Computed values

r2SCAN gives a thin film exposing the (100) face of Nb₃W₄Mo₄ (film thickness ~14 Å, plane indexed on the ordered lattice, Co replacing the outermost W atoms) (remark: doubtful) an E_vac − EF of 4.49 eV.
PBEsol gives the AuAl (100) surface [P4/nmm] (10.6 Å thin film) an E_vac − EF of 4.59 eV.
HISS predicts that the Cu₅Ge (100) surface [Cmmm] (3.6 Å thin film) has an E_vac − EF of 4.34 eV.
PBEsol gives the TaIr₂Ga (100) surface [I4/mmm] (4.0 Å thin film) an E_vac − EF of 4.92 eV.
PBEsol gives the TaCoNi₂ (100) surface [I4̄m2] (5.4 Å thin film) an E_vac − EF of 4.56 eV.
HSE06 gives the Mg₂IrSi₂ (100) surface [P4/mbm] (6.2 Å thin film) an E_vac − EF of 3.51 eV.
r2SCAN predicts that a thin film exposing the (101) face of MgSc₄Ag (thickness t ≈ 13 Å) has an E_vac − EF of 3.16 eV.
PBEsol predicts that the Hf₅Te₄ (101) surface [I4/m] (14.1 Å thin film) has an E_vac − EF of 3.71 eV.
HISS gives the Pt₄Au (101) surface [I4/m] (10.0 Å thin film) an E_vac − EF of 5.21 eV.
PBEsol predicts that the AuAsTe (110) surface [Pnma] (8.5 Å thin film) has an E_vac − EF of 4.96 eV.
HSE06 gives the CsCl-type ThSb (110) surface (8.1 Å thin film) an E_vac − EF of 3.58 eV.
HISS predicts that the (101) surface of Co2Al3 [I4/mmm] (8.6 Å film) (remark: doubtful) has an E_vac − EF of 4.18 eV.
HSE06 predicts that the BaPd₂GeAs (100) surface [I4/mmm] (4.4 Å thin film) has an E_vac − EF of 3.53 eV.
BLYP gives the PdAu₃Cu₂In₃ (101̄0) surface [P6̄2m] (13.2 Å thin film) an E_vac − EF of 4.28 eV.
HSE06 gives the Mg₄Pt₂GaGe (112̄0) surface [P6̄m2] (4.4 Å thin film) an E_vac − EF of 3.81 eV.
r2SCAN+SOC predicts that the Pt₃AuSb₈ (0001) surface [R3̄] (11.3 Å thin film) has an E_vac − EF of 4.43 eV.